thermal ALD cycle MoO2I2 / purge / NH3 / purge for Mo on Mo(321), doses: 10 Pa for 2 s then 100 Pa for 10 s, with 5 s purges; a mean-field microkinetic model on optB88-vdW//rev-vdW-DF2 (worse than guessing on published processes) (remark: this model missed its lab check; every site acts as a step edge in the model; saturation is unsure, as dense layers rebuild the surface; no growth of Mo, with solid MoN favoured; that may be false, as this functional puts deposition too far uphill; not yet steady); net per-cycle Mo growth at 200 °C 0.015 atoms/nm²
thermal ALD of MoSi2 on Mo/Si-terminated tetragonal MoSi2(110) from MoCl5, then SiH2I2, doses: 10 Pa for 2 s then 100 Pa for 10 s, with 5 s purges; a mean-field microkinetic model on rev-vdW-DF2 (worse than guessing on published processes) (remark: this model missed its lab check; some by-products' volatility is assumed; no growth of MoSi2; that may be false, as this functional puts deposition too far uphill; the amount may depend on the film's assumed reach); net per-cycle Mo growth at 100 °C 0.00 atoms/nm²; net per-cycle Si growth at 100 °C 0.00 atoms/nm²; net per-cycle Mo growth at 200 °C 0.00 atoms/nm²; net per-cycle Si growth at 200 °C 0.00 atoms/nm²; net per-cycle Mo growth at 300 °C 0.00 atoms/nm²; net per-cycle Si growth at 300 °C 0.0069 atoms/nm²